{"compound": "Y8NiAu2 intermetallic", "space_group": "C2/m", "method": "r2SCAN meta-GGA", "EFG Vzz (Ni) [×10²¹ V/m²]": 2.30, "Ni quadrupolar asymmetry parameter ηQ": 0.78, "abs(CQ) for Ni [MHz]": 9.00, "highest zero-field quadrupole resonance frequency of the Ni nuclei [MHz]": 4.93}
{"compound": "cesium copper fluoride Cs2Cu2F7", "space_group": "C2/m", "method": "r2SCAN meta-GGA", "EFG Vzz (Cs) [×10²¹ V/m²]": -5.43, "Cs quadrupolar asymmetry parameter ηQ": 0.44, "abs(CQ) for Cs [MHz]": 0.450, "highest zero-field quadrupole resonance frequency of the Cs nuclei [MHz]": 0.095, "EFG Vzz (Cu) [×10²¹ V/m²]": -18.6, "Cu quadrupolar asymmetry parameter ηQ": 0.34}
{"compound": "lanthanum iron rhodium arsenide La2FeRh3As4", "space_group": "P-4m2", "method": "r2SCAN meta-GGA", "EFG Vzz (La) [×10²¹ V/m²]": 1.50, "La quadrupolar asymmetry parameter ηQ": 0.36, "abs(CQ) for La [MHz]": 7.46, "highest zero-field quadrupole resonance frequency of the La nuclei [MHz]": 1.58, "EFG Vzz (Fe) [×10²¹ V/m²]": -2.62, "Fe quadrupolar asymmetry parameter ηQ": 0.00}
{"compound": "YPd3Ag2 intermetallic", "space_group": "Cmmm", "method": "r2SCAN meta-GGA", "EFG Vzz (Y) [×10²¹ V/m²]": 2.69, "Y quadrupolar asymmetry parameter ηQ": 0.43, "EFG Vzz (Ag) [×10²¹ V/m²]": -5.55, "Ag quadrupolar asymmetry parameter ηQ": 0.31}